MoOF adsorbed on C-precovered Mo(110) with 8.9 C atoms per nm², A = 1.12 nm²
functional: RPBE//rev-vdW-DF2
remark: the same calculation in rev-vdW-DF2 missed its lab check on clean surfaces; the surface itself rearranges; the layer rearranges into a higher form than its reference, and a lower one may exist; an adsorbed state may be short-lived; the layer has a lower arrangement that the search missed; may include a further rebuilding of the surface
adsorption energy (negative if bound): -4.91 eV
change in adsorption energy from the clean surface (positive if weaker): -0.53 eV

α-GeSe, O interstitial defect
functional: r2SCAN+rVV10
Bader charge of the O atom (defect charge 0): -1.26 e
Bader charge of the O atom (defect charge -2): -1.29 e

gaseous GaH2(NH3), name: amminedihydridogallium
functional: ωB97M-V//ωB97X-D3(BJ)
change in the cation's energy on relaxing from the neutral's geometry: -1.06 eV

Tl-doped SiGe (F-43m, 6.25% of Si sites substituted, 1.5×10²¹ cm⁻³), ordered alloy, neutral dopants in a periodic supercell, undoped r2SCAN lattice parameters, without SOC
functional: LAK on r2SCAN geometries
remark: not checked against measurements
shift of the valence band edge on doping (aligned at the host's cores): 0.375 eV
spectral weight kept by the valence band edge: 78 %
share of the valence band edge on Tl: 9.9 %
shift of the conduction band edge on doping (aligned at the host's cores): 0.104 eV
spectral weight kept by the conduction band edge: 95 %
share of the conduction band edge on Tl: 2.8 %

a-InGaZnO$_4$ (cooling rate 3 K/ps), H atom (neighbours Ga at 1.53 Å (which has 3 O); nearest O at 2.53 and 2.57 Å) at an O vacancy holding one H (charge -1; as H on metal; the missing O was bonded to 1 In and 2 Ga; nearest metals Ga at 1.6 Å, In at 1.6 Å, Ga at 2.2 Å, In at 3.1 Å and Ga at 3.6 Å)
functional: HSE06 on r2SCAN geometries
remark: such values missed their lab check, which had only other elements; a learned potential made the glass; metals trap two of the electrons, and in HSE06 such forms are almost never as stable as charge +1
quadrupole coupling C_Q of ²H: 0.090 MHz
field-gradient asymmetry η: 0.03

α-Al2O3 in R-3c, interstitial H next to interstitial O, charge -1, atom: O with 1 H at 0.99 Å, 3 Al at 1.88 to 1.92 Å and 3 O at 2.08 to 2.32 Å, 1.0 Å from the defect
functional: r2SCAN meta-GGA
Bader charge of O (ground state): -1.57 e
change in the Bader charge of O (from the perfect crystal): 0.10 e

a-InGaZnO (In:Ga:Zn = 3:1:2), O atom (bonded to 1 In and 2 Ga; 2.84 Å from the defect) at interstitial H (charge +1; as a hydroxyl; nearest metals Zn at 2.2 Å, Ga at 2.5 Å, In at 2.6 Å, In at 2.9 Å and In at 2.9 Å)
functional: LAK on r2SCAN geometries
remark: such values missed their lab check; a learned potential made the glass
quadrupole coupling C_Q of ¹⁷O: 4.91 MHz

pristine Cu(111), RuO4 adsorbed on a full inhibitor layer of butylphosphonic acid (bound by BuPO3H2 → PC4H10O3* + ½ H2; 5.4 per nm²), supercell area of 1.48 nm²
functional: transition-state theory on optB88-vdW//r2SCAN+rVV10
remark: not checked against measurements; the adsorbed precursor is ionized, so this holds only at about one per cell; with estimated vibrations
Arrhenius activation energy of molecular desorption (250 °C): 0.44 eV
log10 of the rate constant of molecular desorption in s⁻¹ (150 °C): 10.1
log10 of the rate constant of molecular desorption in s⁻¹ (250 °C): 11.1
log10 of the rate constant of molecular desorption in s⁻¹ (350 °C): 11.8

bixbyite (Ia-3) In$_2$O$_3$ with a hydroxylated (111) face carrying bridging OH at an areal density of 3.4 nm⁻², surface O atom (bonded to In, and to Hf of the adsorbate; accepting an H bond from O; 0.7 Å above the adsorbate-free surface's top heavy atom) beside the adsorbed product of the step O-H* + Hf(NEtMe)4 → O-Hf(NEtMe)3* + HNEtMe, coverage 0.56 × 10¹⁴ cm⁻²
functional: r2SCAN+rVV10
remark: the product may have lower forms
bond length O-In: 2.09 Å
bond length O-Hf (to the adsorbate): 1.91 Å
hydrogen-bond length from H to its acceptor (accepted from O): 1.84 Å

gaseous LuH2, name: lutetium dihydride
functional: ωB97X-D3(BJ)
Hirshfeld charge on the Lu atom: 0.52 e
Hirshfeld charge on each H atom: -0.26 e
Hirshfeld spin population on the Lu atom: 0.92
Hirshfeld spin population on each H atom: 0.04

As substituting for Si at the coincidence interface of C54 TiSi2(001) with Si-terminated 3C-SiC(111), most stable site, one solute atom per 0.59 nm², matched at 3:7 surface cells, rotated by 10.7°, SiC strained by 1.6% and 1%, with a the shortest axis and c the longest
functional: r2SCAN meta-GGA
remark: an idealized interface, with no sites tried inside the SiC
shortest As-Si distance from the solute: 2.43 Å
shortest As-Ti distance from the solute: 2.55 Å
shortest As-C distance from the solute: 3.10 Å
Bader charge of the As solute: -1.09 e
Hirshfeld magnetic moment of the As solute: 0.00 μB
Voronoi volume of the As solute: 15.6 Å³

Ca-doped polar orthorhombic Hf$_{0.5}$Zr$_{0.5}$O$_2$ (Pca2₁) with Ca on 3.12% of cation sites and charge-compensating vacancies on 1.56% of O sites, Zr$_{16}$Hf$_{15}$CaO$_{63}$ SQS (one configuration), (001) film strained biaxially by 0%, collective polarization reversal, anions crossing the cation planes, Pbcm-mediated
functional: r2SCAN meta-GGA
remark: not checked against measurements
switching barrier: 164.2 meV per formula unit
energy of the reversed state relative to the start, with the dopants left in place: 0.8 meV per formula unit
spontaneous polarization (half the charge switched along c): 67.1 μC/cm²